First-principles data

Crystal & Space group & Case & Method & Calculated widest gap near the Fermi level [eV] & Calculated gap between filled and empty levels [eV] \\
\hline
Ag2H2OFI & P21 & Br substituting for F, 1 in 4 & r2SCAN+rVV10 & 1.649 & 1.649 \\
Mg3ZnO4 & Imm2 & - & BLYP & 2.760 & 2.760 \\